DFT results

(101) surface of α-cristobalite SiO₂ with 4.9 Q³ silanols/nm², band of the antisymmetric C-H stretch of CH3 bonded to C (2 modes per cell) at the reacting site after the step O-MoCl4* + AlEt3 → O-MoEtCl3* + AlEt2Cl (earlier: MoCl5 binds at O-H and loses Cl as HCl), computational cell 1.6 nm² in area / r²SCAN+rVV10 (remark: such values missed their lab check in r2SCAN+rVV10; the product may have lower forms) / intensity-weighted band center in the harmonic approximation: 3086 cm-1 / anharmonic wavenumber estimated from a Morse potential: 2956 cm-1 / vibrational wavenumber in the harmonic approximation with hydrogen exchanged for deuterium: 2282 cm-1